Simulation summary

Calculations on a shorted capacitor of polar (Pca21) Hf0.5Zr0.5O2 (001) between Mo(110) electrodes (8 cation planes thick, ordered alloy, bcc Mo strained to fit the film, abrupt single-domain model, polarization counted from cubic fluorite, with 1/2 H added for each outermost cation at its top interface, at the top electrode) with PBEsol on r2SCAN+rVV10 geometries (remark: the same calculation in r2SCAN+rVV10 missed its lab check; includes any change in the interface's bonding) yield an electron barrier with polarization pointing away from the electrode minus that with it pointing toward the electrode of -0.23 eV.

Calculations on a shorted capacitor of polar (Pca21) ZrO2 (001) between W(110) electrodes (6 cation planes thick, bcc W strained to fit the film, abrupt single-domain model, polarization counted from cubic fluorite) with PBEsol on r2SCAN+rVV10 geometries (remark: the same calculation in r2SCAN+rVV10 missed its lab check; the film is so thin that its interfaces distort its middle; includes any change in the interface's bonding) yield an electron barrier with polarization pointing away from the electrode minus that with it pointing toward the electrode of -0.14 eV.

Calculations on a shorted capacitor of tetragonal (P4mm) PbTiO3 (001) between Pd(001) electrodes (17 cation planes thick, ending in PbO, fcc Pd strained to fit the film, abrupt single-domain model) with PBEsol on r2SCAN+rVV10 geometries (remark: the same calculation in r2SCAN+rVV10 missed its lab check; includes any change in the interface's bonding) yield an electron barrier with polarization pointing away from the electrode minus that with it pointing toward the electrode of 0.69 eV.

With PBEsol on r2SCAN+rVV10 geometries, we obtain for the short-circuited Ir/o-Hf$_{0.5}$Zr$_{0.5}$O$_2$/Ir heterostructure (polar Pca2_1 phase, all layers (111)-oriented) (6 cation layers thick, ordered alloy, fcc Ir strained to match the film, abrupt interfaces, single domain, polarization relative to cubic fluorite) (remark: the same calculation in r2SCAN+rVV10 missed its lab check; includes any change in the interface's bonding) an electron barrier with polarization pointing away from the electrode minus that with it pointing toward the electrode of -0.13 eV.

Calculations on a wurtzite AlN(0001) capacitor with short-circuited Al(110) electrodes (thickness = 8 cation planes, misfit strain applied to the fcc Al electrodes, abrupt interfaces and a single domain assumed) with r2SCAN+rVV10 (remark: this method missed its lab check; includes any change in the interface's bonding) yield an electron barrier with polarization pointing away from the electrode minus that with it pointing toward the electrode of -0.04 eV, a ferroelectric modulation of the electron barrier height after scaling to a thick film (polarisation away from minus towards the electrode) of -0.04 eV and a λ$_{eff}$ of the electrode/film interface of -0.001 Å.

Calculations on the Al(001)/P4mm-PbTiO$_3$(001)/Al(001) junction in short circuit (17 cation planes thick, ending in PbO, fcc Al strained to fit the film, abrupt single-domain model) with PBEsol on r2SCAN+rVV10 geometries (remark: the same calculation in r2SCAN+rVV10 missed its lab check; sensitive to the k-mesh; a band edge is near the Fermi level in r2SCAN+rVV10, so carriers may spill into the film; includes any change in the interface's bonding) yield an electron barrier with polarization pointing away from the electrode minus that with it pointing toward the electrode of 0.36 eV.

With r2SCAN+rVV10, we obtain for the Ti/o-HfO$_2$/Ti stack in short circuit ((001)-oriented Pca2_1 film, (0001)-oriented metal) (8 cation layers thick, hcp Ti strained to match the film, abrupt interfaces, single domain, polarization relative to cubic fluorite) (remark: this method missed its lab check; includes any change in the interface's bonding) an electron barrier with polarization pointing away from the electrode minus that with it pointing toward the electrode of 0.35 eV, a ferroelectric modulation of the electron barrier height after scaling to a thick film (polarisation away from minus towards the electrode) of 0.37 eV and a λ$_{eff}$ of the electrode/film interface of 0.030 Å.

With PBEsol with a finer k-mesh on r2SCAN+rVV10 geometries, we obtain for the Ag/o-HfO$_2$/Ag stack in short circuit ((001)-oriented Pca2_1 film, (111)-oriented metal) (single-domain film of 8 cation layers, sharp interfaces, fcc Ag electrodes strained to the film lattice, P relative to cubic fluorite) (remark: the same calculation in r2SCAN+rVV10 missed its lab check; includes any change in the interface's bonding) an electron barrier with polarization pointing away from the electrode minus that with it pointing toward the electrode of 0.39 eV.

Calculations on an MFM capacitor of tetragonal (P4mm) BaTiO$_3$ (001) with its TiN(001) top and bottom electrodes shorted (17 cation planes thick, ending in BaO, rock-salt TiN strained to fit the film, abrupt single-domain model) with RPBE on r2SCAN+rVV10 geometries (remark: the same calculation in r2SCAN+rVV10 missed its lab check; the electrode is strained by up to 6.1%; carriers spilled into the film in r2SCAN+rVV10, so barriers and fields reflect a pinned band edge, not the interface; includes any change in the interface's bonding) yield an electron barrier with polarization pointing away from the electrode minus that with it pointing toward the electrode of -0.47 eV.

With TASK on r2SCAN+rVV10 geometries, we obtain for a short-circuited TiN(111)/Hf$_{0.5}$Zr$_{0.5}$O$_2$(001)/TiN(111) capacitor with a polar Pca2_1 film and Ti-terminated electrodes (8 cation planes thick, ordered alloy, rock-salt TiN strained to fit the film, abrupt single-domain model, polarization counted from cubic fluorite, with 1 O added for each outermost cation at its top interface, at the top electrode) (remark: the same calculation in r2SCAN+rVV10 missed its lab check; a band edge is near the Fermi level in r2SCAN+rVV10, so carriers may spill into the film; includes any change in the interface's bonding) an electron barrier with polarization pointing away from the electrode minus that with it pointing toward the electrode of 1.42 eV.

Calculations on a shorted capacitor of polar (Pca21) Hf0.5Zr0.5O2 (001) on W(110) and under Mo(110) (8 cation planes thick, ordered alloy, bcc W and bcc Mo strained to fit the film, abrupt single-domain model, polarization counted from cubic fluorite, at the top electrode) with TASK on r2SCAN+rVV10 geometries (remark: the same calculation in r2SCAN+rVV10 missed its lab check; sensitive to the k-mesh; includes any change in the interface's bonding) yield an electron barrier with polarization pointing away from the electrode minus that with it pointing toward the electrode of 0.26 eV.

Calculations on the W/o-Hf$_{0.5}$Zr$_{0.5}$O$_2$/W stack in short circuit ((001)-oriented Pca2_1 film, (110)-oriented metal) (8 cation planes thick, ordered alloy, bcc W strained to fit the film, abrupt single-domain model, polarization counted from cubic fluorite, with 1 O removed for each outermost cation at its top interface, at the bottom electrode) with RPBE on r2SCAN+rVV10 geometries (remark: the same calculation in r2SCAN+rVV10 missed its lab check; includes any change in the interface's bonding) yield an electron barrier with polarization pointing away from the electrode minus that with it pointing toward the electrode of -0.50 eV.

With PBEsol on r2SCAN+rVV10 geometries, we obtain for a shorted capacitor of wurtzite AlN (0001) between B-ended ZrB2(0001) electrodes (8 cation planes thick, AlB2-type ZrB2 strained to fit the film, abrupt single-domain model) (remark: the same calculation in r2SCAN+rVV10 missed its lab check; includes any change in the interface's bonding) an electron barrier with polarization pointing away from the electrode minus that with it pointing toward the electrode of -1.33 eV.

Calculations on the Mo/o-HfO$_2$/Mo stack in short circuit ((001)-oriented Pca2_1 film, (110)-oriented metal) (8 cation layers thick, bcc Mo strained to match the film, single domain with abrupt interfaces, polarization relative to cubic fluorite) with PBEsol on r2SCAN+rVV10 geometries (remark: the same calculation in r2SCAN+rVV10 missed its lab check; includes any change in the interface's bonding) yield an electron barrier with polarization pointing away from the electrode minus that with it pointing toward the electrode of -0.21 eV.

Calculations on a short-circuited MoN(0001)/ZrO$_2$(001)/MoN(0001) capacitor with a polar Pca2_1 film and Mo-terminated electrodes (single-domain film of 8 cation layers, sharp interfaces, MoN (NiAs structure) strained to the film lattice, P relative to cubic fluorite) with r2SCAN+rVV10 (remark: this method missed its lab check; the electrode is strained by up to 7.6%; includes any change in the interface's bonding) yield an electron barrier with polarization pointing away from the electrode minus that with it pointing toward the electrode of -0.71 eV, a ferroelectric modulation of the electron barrier height after scaling to a thick film (polarisation away from minus towards the electrode) of -0.58 eV and a λ$_{eff}$ of the electrode/film interface of -0.048 Å.

With RPBE on r2SCAN+rVV10 geometries, we obtain for a wurtzite Al$_{0.67}$Sc$_{0.33}$N(0001) capacitor with short-circuited Pt(111) electrodes (8 cation planes thick, ordered alloy with zigzag chains of the rarer cation, at -2% biaxial strain, fcc Pt strained to fit the film, abrupt single-domain model) (remark: the same calculation in r2SCAN+rVV10 missed its lab check; includes any change in the interface's bonding) an electron barrier with polarization pointing away from the electrode minus that with it pointing toward the electrode of -0.38 eV.

With PBEsol with a finer k-mesh on r2SCAN+rVV10 geometries, we obtain for the Pt(001)/P4mm-PbTiO$_3$(001)/Pt(001) junction in short circuit (17 cation planes thick, ending in PbO, fcc Pt strained to fit the film, abrupt single-domain model, with Ca in place of all the outermost cations at its top interface, at the bottom electrode) (remark: the same calculation in r2SCAN+rVV10 missed its lab check; carriers spilled into the film in r2SCAN+rVV10, so barriers and fields reflect a pinned band edge, not the interface; includes any change in the interface's bonding) an electron barrier with polarization pointing away from the electrode minus that with it pointing toward the electrode of 0.03 eV.

Calculations on the Ru/o-Hf$_{0.5}$Zr$_{0.5}$O$_2$/Ru stack in short circuit ((111)-oriented Pca2_1 film, (0001)-oriented metal) (6 cation planes thick, ordered alloy, hcp Ru strained to fit the film, abrupt single-domain model, polarization counted from cubic fluorite, with 1 O added for each outermost cation at its top interface, at the bottom electrode) with PBEsol on r2SCAN+rVV10 geometries (remark: the same calculation in r2SCAN+rVV10 missed its lab check; includes any change in the interface's bonding) yield an electron barrier with polarization pointing away from the electrode minus that with it pointing toward the electrode of -0.15 eV.

Calculations on the Ag/o-Hf$_{0.5}$Zr$_{0.5}$O$_2$/Ag stack in short circuit ((001)-oriented Pca2_1 film, (111)-oriented metal) (8 cation layers thick, ordered alloy, fcc Ag strained to match the film, abrupt interfaces, single domain, polarization relative to cubic fluorite) with RPBE on r2SCAN+rVV10 geometries (remark: the same calculation in r2SCAN+rVV10 missed its lab check; includes any change in the interface's bonding) yield an electron barrier with polarization pointing away from the electrode minus that with it pointing toward the electrode of -0.17 eV.

Calculations on a P4mm BaTiO$_3$(001) ferroelectric capacitor with RuO$_2$-terminated SrRuO$_3$(001) top and bottom electrodes in short circuit (21 cation layers, BaO-terminated, cubic perovskite SrRuO$_3$ strained to match the film, abrupt interfaces, single domain) with RPBE on r2SCAN+rVV10 geometries (remark: the same calculation in r2SCAN+rVV10 missed its lab check; sensitive to spin; a band edge is near the Fermi level in r2SCAN+rVV10, so carriers may spill into the film; includes any change in the interface's bonding) yield an electron barrier with polarization pointing away from the electrode minus that with it pointing toward the electrode of 0.79 eV.

With PBEsol with a finer k-mesh on r2SCAN+rVV10 geometries, we obtain for a shorted parallel-plate capacitor made of (0001)-oriented WZ Al$_{0.67}$Sc$_{0.33}$N and (111)-oriented, titanium-terminated TiN electrodes (monodomain ordered-alloy ferroelectric (zigzag minority-cation chains) 8 cation layers thick, B1 TiN constrained to its in-plane lattice, abrupt interfaces) (remark: the same calculation in r2SCAN+rVV10 missed its lab check; the electrode is strained by up to 5.6%; includes any change in the interface's bonding) an electron barrier with polarization pointing away from the electrode minus that with it pointing toward the electrode of -0.97 eV.

Calculations on a shorted parallel-plate capacitor made of (0001)-oriented WZ AlN and (111)-oriented, nitrogen-terminated NbN electrodes (8 cation layers thick, rock-salt NbN strained to match the film, abrupt interfaces, single domain) with PBEsol on r2SCAN+rVV10 geometries (remark: the same calculation in r2SCAN+rVV10 missed its lab check; an electrode reconstructed; includes any change in the interface's bonding) yield an electron barrier with polarization pointing away from the electrode minus that with it pointing toward the electrode of 0.83 eV.

With LDA on r2SCAN+rVV10 geometries, we obtain for a shorted capacitor of wurtzite Al0.67Sc0.33N (0001) on Ti-ended TiN(111) and under Al(111) (8 cation planes thick, ordered alloy with zigzag chains of the rarer cation, rock-salt TiN and fcc Al strained to fit the film, abrupt single-domain model, at the top electrode) (remark: the same calculation in r2SCAN+rVV10 missed its lab check; the bottom electrode is strained by up to 5.6%; an electrode reconstructed; includes any change in the interface's bonding) an electron barrier with polarization pointing away from the electrode minus that with it pointing toward the electrode of 0.07 eV.

Calculations on a shorted capacitor of wurtzite AlN (0001) between Ru(0001) electrodes (8 cation planes thick, hcp Ru strained to fit the film, abrupt single-domain model) with TASK on r2SCAN+rVV10 geometries (remark: the same calculation in r2SCAN+rVV10 missed its lab check; sensitive to the k-mesh; includes any change in the interface's bonding) yield an electron barrier with polarization pointing away from the electrode minus that with it pointing toward the electrode of -0.13 eV.